Calculated properties

At the DFT-r2SCAN level, α-K₂Hg₃Sn₂S₈ shows a heat of formation of -0.66 eV/atom.